Calculated properties

crystal & space group & system & functional & calculated bandgap energy [eV] \\
\hline
Ta-V-Mo compound Ta$_{3}$V$_{2}$Mo$_{3}$ & No. 71 & (010) slab, 4.5 Å thick film & DFT-HSE06 & 0.00 \\
Y$_{2}$CF$_{2}$ & No. 164 & - & DFT-r2SCAN & 1.43 \\
Pt5Ni & Cmmm & (010) surface, 11.6 Å film & DFT-HSE06 & 0.00 \\
Hf-Fe-Ga compound Hf$_{4}$FeGa & No. 124 & - & DFT-HSE06 & 0.00 \\
Mg-Au-Ga compound Mg$_{6}$AuGa & No. 139 & - & DFT-HSE06 & 0.00 \\
calcium platinum silicide (CaPtSi) & No. 198 & - & HSEsol & 0.00 \\
cobalt nickel silicide (Co$_{3}$Ni$_{2}$Si$_{5}$) & No. 123 & - & HISS & 0.00 \\
Ti-W-Zn compound Ti$_{3}$W$_{2}$Zn & - & (110)-oriented film, thickness ~9 Å, V replacing the outermost Ti atoms & DFT-PBEsol & 0.00 \\
Cs2TcBr4I2 & I4/mmm & (100) surface, 11.7 Å film & DFT-r2SCAN & 0.00 \\
Ni-Cu-Al compound Ni$_{2}$CuAl & No. 139 & (100) slab, 7.4 Å thick film & mBEEF & 0.00 \\
Sc8AsP3Se4 & R-3m & - & DFT-PBEsol & 0.00 \\
Ca-Cu-Bi compound CaCuBi & No. 189 & (10-10) slab, 6.2 Å thick film & DFT-PBEsol & 0.00 \\